With GGA-PBE, we obtain for the point defect Pb_In (next to 1 As and 3 Sb) in In3AsSb2 [P3m1, no. 156] (1 in 12) a mean density of states in a window of roughly ±0.4 eV centred on EF of 0.125 states/eV per atom.

Calculations on Sb substituting for Sn in CdSnTe3 [R3m] (25% Sb) with r2SCAN meta-GGA yield a mean density of states in a window of roughly ±0.4 eV centred on EF of 0.531 states/eV per atom.

Calculations on WMoN2 [R3] with GGA-PBEsol yield a mean density of states in a window of roughly ±0.4 eV centred on EF of 0.449 states/eV per atom.

With LAK, we obtain for FeSe [P4/nmm] (remark: doubtful) a mean density of states in a window of roughly ±0.4 eV centred on EF of 0.728 states/eV per atom.

Calculations on PtSeTe [P3m1, no. 156] with r2SCAN meta-GGA yield a mean density of states in a window of roughly ±0.4 eV centred on EF of 0.297 states/eV per atom.

With vdW-DF2, we obtain for the neutral point defect Ag_Cu in Bi2CuAgLi4 [R3m, no. 160] (32-atom cell) (remark: doubtful) a mean density of states in a window of roughly ±0.4 eV centred on EF of 0.091 states/eV per atom.

Calculations on the neutral point defect V_Hf in HfTi3CN3 [R3m, no. 160] (32-atom cell) with GGA-PBE yield a mean density of states in a window of roughly ±0.4 eV centred on EF of 0.329 states/eV per atom.

With WC, we obtain for VTiO4 [P-421m, no. 113] a mean density of states in a window of roughly ±0.4 eV centred on EF of 0.379 states/eV per atom, a spin polarisation in the vicinity of the Fermi level of 87.15 % and a highest spin moment of any atom of 0.913 Bohr magnetons.